DFT results

| formula | space group | method | density of states within about 0.2 eV of the Fermi energy [states/eV per atom] |
|---|---|---|---|
| Hf3Se2Te4 | P-3m1 | HSE06+D3(BJ) | 0.186 |